Calculated properties

interstitial hydrogen near the interface between amorphous Al2O3 and the underlying amorphous SiO2, depth of 0.3 Å in amorphous SiO2 from interface 2, 1 O neighbor(s) in charge state +1, 1 Al neighbor(s) in charge state -1 by TASK (remark: one site in one model; a metastable level in HSE06; a lower state of another sort isn't counted; the H stays a proton, with its electrons on the stack's own atoms; its depth differs with its charge; the same calculation in HSE06 missed its lab check) -> (+1/0) charge transition level above the a-Al2O3 VBM 4.19 eV, (0/-1) charge transition level above the a-Al2O3 VBM 1.96 eV